Simulation summary

According to r2SCAN, PtAl2 (Fm-3m) (fluorite-type structure, under a constant hydrostatic pressure of 4 GPa, in shear on (001) along [110], other stresses relaxed, stress and strain counted from the hydrostatic state) (remark: past the first instability in r2SCAN) has a lowest phonon frequency (over a small supercell's wavevectors without the translations, negative if imaginary, at 10.5% shear strain) of -0.79 THz, a lowest phonon frequency (over a small supercell's wavevectors without the translations, negative if imaginary, at 14% shear strain) of -1.54 THz, a lowest phonon frequency (over a small supercell's wavevectors without the translations, negative if imaginary, at 21% shear strain) of -2.34 THz and a lowest phonon frequency (over a small supercell's wavevectors without the translations, negative if imaginary, at 35% shear strain) of -3.00 THz.